Q: What does r2SCAN meta-GGA give for triclinic Gd3TaO7 (No. 2)?
A: The average Bader charge of Gd is 2.17 e, the average Bader charge of Ta is 3.04 e and the average Bader charge of O is -1.36 e.